When monoclinic In3AsS3 [No. 8] (+3% uniaxial strain along [001]) is calculated with HSE06, the softest optical mode frequency at q = 0 (negative if unstable) is 38.09 cm^-1.
When SiGe5 [Imm2] is calculated with PBEsol, the softest optical mode frequency at q = 0 (negative if unstable) is 76.66 cm^-1.
When TlCu2InCl6 [R-3] is calculated with r2SCAN, the ⟨ε∞⟩ is 3.702 and the isotropically averaged refractive index n(λ → ∞) is 1.924.
When trigonal CsK2YNb2O8 [No. 164] is calculated with HSE06, the theoretical Eg is 5.96 eV.
We ran rMGGAC on monoclinic Li2YSbTe4 [No. 10] (remark: doubtful) and found that its effective mass of electrons is 0.33 m_0.
We ran LDA on HfRePtSe6 [P3m1] (on the lattice of HfZrPtSe6) and found that its electronic density of states near the Fermi level (within about 0.2 eV) is 0.472 states/eV per atom, its spin polarisation of the electronic states near the Fermi level is 23.68 % and its largest single-site spin moment (m_max) is 0.586 μB.
When monoclinic Ag6In [No. 12] (on the lattice of Ag6Al) is calculated with HISS, the electronic density of states near the Fermi level (within about 0.2 eV) is 0.218 states/eV per atom.
We ran r2SCAN on orthorhombic MgGa [No. 65] and found that its theoretical Eg is 0.00 eV.
When trigonal Zr2S [No. 164] is calculated with HSE12s, the softest optical mode frequency at q = 0 (negative if unstable) is 134.9 cm^-1.
We ran HSE06 on cubic HfPd3 [No. 221] and found that its electronic density of states near the Fermi level (within about 0.4 eV) is 0.228 states/eV per atom.
When tetragonal CoPt8 [No. 139] (at 15 GPa) is calculated with r2SCAN, the softest optical mode frequency at q = 0 (negative if unstable) is 104.4 cm^-1.
We ran r2SCAN on monoclinic HgZn3S2Se2 [No. 6] (+3% uniaxial strain along [100], other dimensions held) and found that its total energy per atom referenced to zero strain is 7.618 meV/atom and its uniaxial stress (tension positive) is 3.512 GPa.
We ran AM05 on monoclinic Ag4Cd2Si2SeS7 [No. 6] and found that its directionally averaged hole effective mass (harmonic mean) is 0.724 m_0.
We ran HSE06 on orthorhombic CaMgRh2O2 [No. 69] and found that its theoretical Eg is 0.00 eV.
When orthorhombic CaO3 [No. 41] is calculated with LDA, the directionally averaged hole effective mass (harmonic mean) is 1.741 m_0.
We ran PBEsol on hexagonal CaPdAs [No. 187] and found that its electronic density of states near the Fermi level (within about 0.2 eV) is 0.448 states/eV per atom, its avg. Fermi velocity vF is 6.168 10⁵ m/s, its direction-averaged ωp is 5.136 eV, its in-plane Drude plasma frequency is 5.655 eV, its intraband plasma frequency ωp (E ∥ c) is 3.892 eV and its (ρλ)_avg over directions is 13.37 10⁻¹⁶ Ω m².
We ran PBEsol on orthorhombic Al3BP3As [No. 25] (+1% biaxial strain in the (001) plane) (remark: without LO-TO splitting) and found that its highest optical phonon frequency at Γ is 632 cm^-1.
We ran HSE06 on In5P3AsSb [Cm] (+2.25% biaxial strain in the (001) plane) and found that its theoretical Eg is 0.54 eV.
We ran LDA on tetragonal Mo4Ru3Al [No. 123] and found that its electronic density of states near the Fermi level (within about 0.2 eV) is 0.876 states/eV per atom.
When VCo3Al2 [P4/mmm] is calculated with PBEsol, the c13 is 167.2 GPa, the c33 is 288.3 GPa, the c44 is 133.4 GPa, the largest single-site spin moment (m_max) is 0.703 μB, the isotropic Poisson ratio (VRH) is 0.302 and the longitudinal wave velocity of the polycrystalline aggregate is 6.823 km s⁻¹.
When orthorhombic Be2PN3 [No. 36] (at 10 GPa) is calculated with r²SCAN+D3(BJ), the softest optical mode frequency at q = 0 (negative if unstable) is 333.6 cm^-1, the ⟨ε∞⟩ is 4.325 and the isotropically averaged refractive index n(λ → ∞) is 2.080.
We ran PBE0 on tetragonal Pb4ZnS5 [No. 119] and found that its theoretical Eg is 1.64 eV.
When orthorhombic HgCd3O4 [No. 47] (-1.5% uniaxial strain along [010]) is calculated with PBEsol, the softest optical mode frequency at q = 0 (negative if unstable) is 71.27 cm^-1.
When La2AlSi2 [Immm] (on the lattice of La2InSi2) is calculated with PBEsol, the ρ(300 K) is 77.9 uOhm cm.
We ran r2SCAN on Nb8CuAg3 [I4mm] and found that its mean atomic volume is 17.4 Å3/atom.
When MgHfN2 [P3m1] is calculated with SCAN+rVV10, the ΔEf is -1.68 eV/atom.
When tetragonal Lu2ZrInO [No. 123] (on the lattice of Y2ZrInO) is calculated with r2SCAN, the electronic density of states near the Fermi level (within about 0.2 eV) is 0.691 states/eV per atom, the direction-averaged ωp is 3.420 eV, the in-plane Drude plasma frequency is 3.465 eV, the intraband plasma frequency ωp (E ∥ c) is 3.329 eV, the (ρλ)_avg over directions is 18.55 10⁻¹⁶ Ω m² and the basal-plane resistivity scaling figure of merit (ρ0λ) is 18.41 10⁻¹⁶ Ω m².
When orthorhombic Ga2Al3P4As [No. 44] (at 4 GPa) is calculated with r2SCAN (remark: without LO-TO splitting), the highest optical phonon frequency at Γ is 488 cm^-1.
We ran PBEsol on monoclinic BiScS3 [No. 11] and found that its directionally averaged hole effective mass (harmonic mean) is 0.531 m_0, its Voigt–Reuss–Hill shear modulus is 17.27 GPa, its Hill Young's modulus EH is 44.35 GPa, its isotropic Poisson ratio (VRH) is 0.284 and its longitudinal wave velocity of the polycrystalline aggregate is 3.489 km s⁻¹.
When Ca2VAsO7 [Cm] is calculated with PBEsol, the softest optical mode frequency at q = 0 (negative if unstable) is 105.4 cm^-1, the ⟨ε∞⟩ is 3.407 and the isotropically averaged refractive index n(λ → ∞) is 1.846.
We ran PET-OMat-S (machine-learned potential) on tetragonal K2CdGeSe4 [No. 121] and found that its ΔEf is -0.81 eV/atom.
When rhombohedral Rb3K2AgBiSb [No. 160] is calculated with PET-OMAD-S+D3(BJ) (machine-learned potential), the bulk modulus B0 is 17 GPa.